RPBE on rescaled r²SCAN geometries predicts that a self-supporting film (orientation (001), thickness 1.17 nm) of tetragonal tantalum arsenide (TaAs) (space group I4$_1$md, no. 109) (asymmetric slab of 8 atomic layers, ordered N adlayer (8.4 atoms/nm²) on the Ta-terminated top surface, 300 K, transport along the higher-conductivity in-plane <100> direction) (remark: not checked against measurements) has a Sharvin conductance per unit width with E$_F$ shifted by -0.2 eV of 6.70 G₀/nm, a Sharvin conductance per unit width with E$_F$ shifted by -0.1 eV of 7.00 G₀/nm, a Sharvin conductance per unit width with E$_F$ shifted by +0.1 eV of 4.03 G₀/nm and a Sharvin conductance per unit width with E$_F$ shifted by +0.2 eV of 3.33 G₀/nm.
transition-state theory on PBEsol with r²SCAN+rVV10's prefactor gives a single Hf adatom on Ag(100) (remark: the same calculation in r2SCAN+rVV10 missed its lab check on barriers; the prefactor is assumed, and may be tenfold off) an adatom-surface atom exchange rate per path at 25 °C of 1.5e+06 s⁻¹, an adatom-surface atom exchange rate per path at 100 °C of 2.5e+07 s⁻¹, an adatom-surface atom exchange rate per path at 250 °C of 6.4e+08 s⁻¹ and an adatom-surface atom exchange rate per path at 400 °C of 3.9e+09 s⁻¹.
r2SCAN meta-GGA predicts that an O atom (bonded to 1 In and 2 Ga; 3.93 Å from the defect) at interstitial H (charge -1; as a hydroxyl; nearest metals Ga at 2.5 Å, Ga at 2.6 Å, In at 2.8 Å, Ga at 2.8 Å and Ga at 3.6 Å) in amorphous InGaZnO_x (In/Ga/Zn molar ratio 1/4/1) (remark: such values missed their lab check; a learned potential made the glass; metals trap two of the electrons, and in HSE06 such forms are almost never as stable as charge +1) has a ¹⁷O C_Q of 3.37 MHz and a η$_Q$ of 0.70.
HSE06 hybrid DFT gives a substitutional ruthenium dopant (RuC) in cubic diamond (C) (charge +1, spin 1/2, about D2d symmetry, nucleus: C with 4 C at 1.53 to 1.55 Å, 3.92 Å from the atom with the most spin, mean of 4 alike) a carbon-13 contact hyperfine coupling of 3.99 MHz, a ¹³C anisotropic hyperfine parameter b (A∥ = a + 2b) of 1.07 MHz, a spin-up minus spin-down electron count in the atom's Voronoi cell of 0.006 electrons, an integrated s spin density inside the atomic PAW sphere of 0.001 electrons and a p-projected spin magnetization within the atom's PAW sphere of 0.004 electrons.
r2SCAN meta-GGA predicts that an In atom (bonded to 4 O; to 5 O without the defect; 2.48 Å from the defect) at an O vacancy holding one H (charge +1; as H on metal; the missing O was bonded to 2 In and 1 Ga; nearest metals Ga at 1.8 Å, In at 2.5 Å, In at 2.5 Å, Zn at 3.2 Å and In at 3.6 Å) in amorphous In-Ga-Zn oxide (In:Ga:Zn = 5:1:6) (remark: not checked against measurements; a learned potential made the glass; without the cell's charged background, about 0.2 eV higher per unit of positive charge; with the core hole its sign may differ) has an initial-state indium 1s core-electron binding energy minus its mean value in the film without defects of 0.82 eV and an initial-state contribution to the In 1s binding energy shift, referenced to the same atom with no defect present of 0.48 eV.
PBEsol on HSE06 geometries gives iron on the lanthanum site (FeLa) in hexagonal La$_2$O$_3$ (space group P$\bar{3}$m1, no. 164) (charge 0, spin 5/2, about C3v symmetry, nucleus: Fe with 4 O at 1.90 to 1.93 Å, part of the defect and with the most spin) (remark: transition-metal guests' couplings missed their lab check; the orbital term is left out, and may be large) an isotropic hyperfine constant a of iron-57 of -11.1 MHz and an anisotropic ⁵⁷Fe hyperfine coupling constant b (A∥ = a + 2b) of 0.04 MHz.
RPBE gives cubic nickel silicide (NiSi$_2$) (space group Fm$\bar{3}$m, no. 225) (fluorite, sheared on the (001) plane in the [110] direction, all other stresses relaxed to zero) a true (Cauchy) shear stress when sheared by 1.4% of 0.97 GPa, a true (Cauchy) shear stress when sheared by 3.5% of 2.49 GPa, a true (Cauchy) shear stress when sheared by 7% of 4.74 GPa, a true (Cauchy) shear stress when sheared by 10.5% of 6.25 GPa, a true (Cauchy) shear stress when sheared by 14% of 7.60 GPa and a true (Cauchy) shear stress when sheared by 17.5% of 9.38 GPa.
rev-vdW-DF2 predicts that SiH$_2$Cl$_2$* → SiHCl$_2$* + H* on W-precovered, Si-terminated tetragonal WSi$_2$(112) (18.5 W/nm²) (supercell area of 1.24 nm²) (remark: this method missed its lab check on clean surfaces' barriers; the layer is metastable; only an estimate, as no saddle converged; a reactant or product has no intact minimum; it binds differently on the clean surface; further bonds break past the saddle) has a change in transition-state energy from the clean surface, with both energies relative to the gas of -3.64 eV.
r2SCAN meta-GGA gives Be on Ga's site next to Mn on Ga's site in wurtzite GaN (space group P63mc) (in its lowest form at each charge) (remark: not checked against measurements) a lowest eigenvalue of the elastic dipole tensor in charge state +1, with the Fermi level at the VBM (positive for lattice expansion) of -10.0 eV, a P$_2$ (principal elastic dipole components ordered P$_1$ ≤ P$_2$ ≤ P$_3$, positive = expansive), q = +1, E$_F$ = E$_{VBM}$ of -9.1 eV and a largest eigenvalue of the defect force-dipole tensor at charge +1, with the Fermi level at the valence band edge (positive when the defect expands the lattice) of -7.0 eV.
r²SCAN+rVV10 gives the band of the Si-O stretch of OH bonded to Si (mixed with the bend of OH bonded to Si; motion of the slab's own bonds; 6 modes per cell) at the reacting site after the step O-SiMe3* + [AlMe2(OiPr)]2 → O-Al2Me3(OiPr)2* + SiMe4 (earlier: SiMe3(NMe2) binds at O-H and loses NMe2 as HNMe2) on α-cristobalite SiO2(101) with 4.9 single silanols per nm² (1.6 nm² cell) (remark: such values missed their lab check in r2SCAN+rVV10; the product may have lower forms) a lowest harmonic normal-mode frequency within the band of 894 1/cm, a highest harmonic normal-mode frequency within the band of 970 1/cm, a ν̃_harm (E ⊥ surface) of 914 1/cm and a harmonic frequency for in-plane polarization of 925 1/cm.
DFT (PBEsol) predicts that orthorhombic antipolar ZrO$_2$ (space group No. 61, Pbca) containing sodium on 6.25% of its cation sites and charge-balancing oxygen vacancies on 4.69% of its O sites (zero pressure, one Zr$_{30}$Na$_2$O$_{61}$ SQS) (remark: not checked against measurements) has a minimum pseudocubic lattice parameter of 5.020 Å, an intermediate pseudo-cubic cell parameter of 5.123 Å and a longest pseudocubic lattice constant of 5.240 Å.
r²SCAN+rVV10 gives the reaction O-H* + ZnEt2 → O-ZnEt* + C2H6 (first ligand exchange) on OH-terminated amorphous HfO$_2$ (6.7 OH/nm²) (1.19 nm² supercell) (remark: one patch of a glass that a learned potential made) a length of the newly formed Zn-O bond in the product of 1.97 Å.
ωB97X-D3(BJ) predicts that the gas-phase ligand exchange SiBr4 + SiH3N(CH3)2 → SiBr3N(CH3)2 + SiH3Br has a change in entropy from reactants to products at 298 K and 1 bar of 5.0 J/(mol K).
r²SCAN ΔSCF on r²SCAN+rVV10 geometries gives a surface Sn atom (bonded to 5 O, and to F of the adsorbate; 1.4 Å below the adsorbate-free surface's top heavy atom) beside reacted MoF6 (split into F5Mo (on O and Sn) and F (on Sn)) on bare r-SnO$_2$(110) (rutile phase) (at a coverage of 0.78/nm²) (remark: its lab check passed, but had no case like this; its calibration, in a metal, may not carry over; other products may be lower) a Sn 3d5/2 binding energy (referenced to the vacuum level of the adsorbate-free surface, calibrated to one measured line) of 493.07 eV.
r2SCAN meta-GGA predicts that Rh on In's site in zinc-blende InP (space group F-43m) (charge +2, atom: In with 4 P at 2.55 to 2.65 Å, 4.1 Å from the defect) has an In Bader charge q (ground state) of 0.81 e and a defect-induced change in the Bader charge on indium of -0.01 e.
r2SCAN meta-GGA gives tellurium on the arsenic site paired with an arsenic monovacancy (TeAs–VAs) in zinc blende AlAs (space group F$\bar{4}$3m, no. 216) (net charge 0 e) (remark: leaves out electrons in basins with no nucleus) a net atomic charge from Bader analysis for one As atom 6.1 Å from the center of the defect of -1.98 e.
r2SCAN meta-GGA gives an H atom (neighbours Ga at 1.66 Å (which has 3 O), In at 2.17 Å (3 O), In at 2.34 Å (5 O); nearest O at 2.54 and 2.73 Å) at an O vacancy holding one H (charge 0; as H on metal; the missing O was bonded to 2 In, 1 Ga and 1 Zn; nearest metals Ga at 1.8 Å, In at 2.0 Å, In at 2.5 Å, Zn at 2.6 Å and In at 3.2 Å) in InGaZnO$_4$ in a low-density amorphous state at 5.53 g/cm³ (remark: a learned potential made the glass; this form is never the stable one in HSE06) a local s spin magnetization inside the PAW sphere of 0.025 electrons.
B3LYP-D4/C-PCM gives the TiO$_2$ cluster model Ti(OH)$_3$-OTi(OH)$_3$ in the intermediate state of its Ti–O bond-breaking reaction with F⁻ in water (1 further explicit water, etchant at 1 mol/L, a path on which the metal first binds the new group; at this point: with the bond whole and a new group other than water on the metal) a Ti–O distance to the leaving group of 1.864 Å, a Ti-F bond length (entering group) of 1.848 Å and an angle between the newly formed bond and the leaving-group bond of 109 deg.
r²SCAN+rVV10 with HSE06 band edges predicts that Cr on Sb's site in stibnite Sb2S3 (space group Pnma) (on the 4c site with 5 S neighbours at a mean 2.70 Å) (remark: a further charge may be stable; this method missed its lab check) has a max. stable charge state q of 0.00 e.
r²SCAN+rVV10 gives the etch step (*Si)GeCl3 + HF(g) + H2O(g) → *SiH + GeCl3F(g) + H2O(g) (HF breaking the last Ge-Si back bond, with H2O as the proton's relay) on hydrogen-terminated silicon (111) with one Si-H bond per top-layer atom (cell area 1.15 nm²) (remark: its k-points omit Γ, so the gap may be too wide) a vacuum-aligned HOMO level of the starting slab of -5.73 eV, an E$_{LUMO}$ (slab, before reaction, vs. vacuum) of -4.30 eV and a vacuum-aligned highest occupied level of the product slab, free of gaseous products of -5.05 eV.
r²SCAN-D4/SMD//B3LYP-D4 gives the aqueous oxidation of the Si-H bond of SiH-H on an edge of a ten-atom cage cut from silicon and capped with H, as on a (100) face (a cluster model of silicon) by ClO⁻ (3 extra explicit H2O, [etchant] = 1 M, multistep oxidation pathway) (remark: this method missed its lab check; in ωB97M-V/SMD it lies below a neighboring minimum, so is no barrier from that side) a Gibbs free energy change at 25 °C from the separated reactants to transition state 1 (Si-O bond-forming step) of 44.3 kJ mol⁻¹.
RPBE//rev-vdW-DF2 gives CH$_3$CCHC_ads on iridium (100) (remark: the same calculation in rev-vdW-DF2 missed its lab check) a ΔE$_{form}$ (ref. CH$_4$(g) and H$_2$(g)) of 4.43 eV.
r²SCAN ΔSCF on r²SCAN+rVV10 geometries predicts that an Al atom (in CH3AlCl; bonded to C and Cl, and to Ge of the surface) of reacted AlMe2Cl (split into CH3AlCl (on Ge and Si) and CH3 (on Si)) on buckled-dimer Si$_{0.5}$Ge$_{0.5}$(100)p(2×2) surface without adsorbates (at a coverage of 0.82/nm²) (remark: not checked against measurements; one random arrangement of the alloy; other products may be lower) has an Al 2p3/2 binding energy shift relative to Al bonded to 2 C and Cl in gas-phase AlMe2Cl of -1.22 eV, an initial-state component of the Al 2p3/2 core-level binding energy shift, referenced to Al bonded to 2 C and Cl in isolated gas-phase AlMe2Cl of 1.62 eV and an Al 2p3/2 core-level shift, final-state (screening) term, referenced to Al bound to 2 C and Cl in gaseous Al(CH3)2Cl of -2.84 eV.
HSE06 hybrid DFT predicts that chlorine on the oxygen site (ClO) in C-type Y$_2$O$_3$ (charge 0, spin 1/2, about C1 symmetry, nucleus: O with 4 Y at 2.22 to 2.30 Å, 4.24 Å from the atom with the most spin) has a p-projected spin magnetization within the atom's PAW sphere of 0.008 electrons.
harmonic transition-state theory on r²SCAN+rVV10//rev-vdW-DF2 predicts that the reaction MoH2(Cp)* → MoH(Cp)* + H* on Mo/Si-terminated tetragonal MoSi2(110) (remark: the same calculation in rev-vdW-DF2 missed its lab check on barriers) has a log10 k$_f$(200 °C) in s⁻¹ of 9.6, a log10 k$_f$(300 °C) in s⁻¹ of 10.3, a log10 k$_f$(400 °C) in s⁻¹ of 10.7 and a log10 of the reverse reaction rate per site in s⁻¹ at unit coverages and 300 °C of 8.5.
PBEsol ΔSCF on r²SCAN+rVV10 geometries gives a Si atom (in C6H14NSi; bonded to N, and to 3 Pt of the surface) of reacted SiH3(NiPr2) (split into C6H14NSi (on Pt) and 3 × H (on Pt)) on bare Pt(111) (coverage 0.94 per nm²) (remark: its lab check passed, but had no case like this; other products may be lower) a Si 2p3/2 core-level binding energy relative to E$_F$ (calibrated against one experimental peak) of 99.83 eV.
r2SCAN meta-GGA predicts that an O atom (bonded to 3 Ga; 2.55 Å from the defect) at an O vacancy holding one H (charge -1; as H on metal; the missing O was bonded to 3 Ga; nearest metals Ga at 1.5 Å, Ga at 1.8 Å, Ga at 2.2 Å, Ga at 3.3 Å and Ga at 3.4 Å) in a-Ga$_2$O$_3$ (remark: such values missed their lab check; a learned potential made the glass; metals trap two of the electrons) has a ¹⁷O C_Q of 4.47 MHz and a η$_Q$ of 0.66.
RPBE//rev-vdW-DF2 predicts that the elementary step CH$_2$CC* + * → CHCC* + H* on NiAl(100) with Al termination (remark: not checked against measurements) has a reaction energy with each species adsorbed separately of -0.11 eV.
r2SCAN meta-GGA gives an O vacancy with added H and F near the interface of monoclinic HfO2(001) on amorphous SiO2 (interface 1, 0.7 Å deep in the monoclinic HfO$_2$) (remark: one site in one model; the same calculation in HSE06 missed its lab check) an E(+2/0) − E$_v$, m-HfO$_2$ of 2.79 eV.
r2SCAN meta-GGA predicts that yttrium on the calcium site paired with a fluorine monovacancy (YCa–VF) in cubic CaF$_2$ (most stable configuration of each charge state) (remark: the supercell may bias an open shell's anisotropy; not checked against measurements) has a min. slope of formation energy vs. (001) biaxial tensile strain across orientational variants of the defect, q = -1, E$_F$ = VBM of -74 meV/%, a max. slope of formation energy vs. (001) biaxial tensile strain across orientational variants of the defect, q = -1, E$_F$ = VBM of -67 meV/%, a rate of change of the formation energy with uniaxial-stress tensile strain along [110], q = -1, Fermi energy at the valence band edge, lowest value over orientations of -20 meV/% and a formation energy change per unit tensile strain under [110] uniaxial stress, highest value over orientations, q = -1, E$_F$ at the valence band maximum of -16 meV/%.
r²SCAN on r²SCAN+rVV10 geometries gives a C atom (in CH3In; bonded to 3 H and In) of reacted InMe3 (split into CH3In (on C and Si), CH3 (on Si) and CH3 (on C)) on bare 4H-SiC(11$\bar{2}$0) (at a coverage of 0.93/nm²) (remark: other products may be lower) a ground-state q$_{Bader}$(C) of -0.37 e, a net Bader charge of the core-ionized carbon atom, core-hole charge included of -1.20 e and an adsorbate Bader electron gain in the core-hole state (overstates charge transfer) of 0.43.
r2SCAN meta-GGA predicts that an O atom (bonded to 2 In, 1 Ga and 1 Zn; 2.91 Å from the defect) at interstitial H (charge -1; as H on metal; nearest metals Ga at 1.9 Å, In at 1.9 Å, Ga at 3.0 Å, Ga at 3.2 Å and Ga at 3.3 Å) in amorphous InGaZnO_x (In/Ga/Zn molar ratio 2/3/1) (remark: not checked against measurements; a learned potential made the glass; usually not the lowest form at this charge; without the cell's charged background, about 0.2 eV higher per unit of positive charge; with the core hole its sign may differ) has an initial-state oxygen 1s core-electron binding energy minus its mean value in the film without defects of -0.51 eV and an initial-state contribution to the O 1s binding energy shift, referenced to the same atom with no defect present of -0.05 eV.